Simulation summary

Formula; Symmetry; Functional; Result
Ca3Cu4Ga2; C2/m; DFT (r2SCAN); bulk modulus 61 GPa
FeMnP2Sr; I-4m2; DFT (r2SCAN); "states at the Fermi level per eV per atom of its element (Sr 4d) 0.12; states at the Fermi level per eV per atom of its element (Mn 3d) 0.071; states at the Fermi level per eV per atom of its element (Fe 3d) 1.07; states at the Fermi level per eV per atom of its element (P 3p) 0.044"
Ce2LiNa3O6; C2/m; DFT (r2SCAN); "hole mass (at 13° from a) 1.9 m_e; hole mass (along b) 3.5 m_e; hole mass (at 13° from the normal to the ab plane) 7.5 m_e"
CoCr3P4; Pm; DFT (r2SCAN); "mean Bader basin volume (Cr) 9.6 Å³; mean Bader basin volume (Co) 10.2 Å³; mean Bader basin volume (P) 16.5 Å³"